According to r2SCAN, N incorporated in place of trivalent C (bonded to three Si) near the interface between SiO2 and basal-plane 4H-SiC (0.9 Å into the 4H-SiC from interface 2, the C face, (000-1), of 4H-SiC against SiO2) (remark: one site in one model; not checked against measurements) has a passivation reaction energy (negative if exothermic) exchanging atoms with N2 molecules and graphite (Fermi level at mid-gap of 4H-SiC) of -3.19 eV.